Calculations on the (10-10) Cu3Zr surface [#194] (9.7 Å thick film) with GAM yield a density of states within about 0.2 eV of the Fermi level of 0.605 states/eV per atom.